In5Zr (Cm, #8) by r2SCAN (remark: elastically unstable) -> 46 component of the elastic stiffness tensor in Voigt notation -13.3 GPa
Al2AgIr2CoTi2 (P-4m2, #115) by r2SCAN -> 11 component of the elastic stiffness tensor in Voigt notation 322 GPa, 12 component of the elastic stiffness tensor in Voigt notation 97.8 GPa, 13 component of the elastic stiffness tensor in Voigt notation 166 GPa, 33 component of the elastic stiffness tensor in Voigt notation 250 GPa, 44 component of the elastic stiffness tensor in Voigt notation 115 GPa, 66 component of the elastic stiffness tensor in Voigt notation 49.7 GPa